Formula & Space group & Functional & Remark & Result \\
\hline
Ti$_{2}$CoS$_{3}$ & P6$_{3}$22 & r2SCAN & not the ground state & net moment 0.74 μB per atom \\
ordered Zr$_{3}$Sn$_{0.5}$Si$_{0.5}$ & Pm$\bar{3}$ & r2SCAN & - & energy of formation -0.37 eV per atom \\